[r²SCAN+rVV10] tetragonal TlScSe₄ in #125: electron mass (in the ab plane) = 0.33 m_e, electron mass (along c) = 1.2 m_e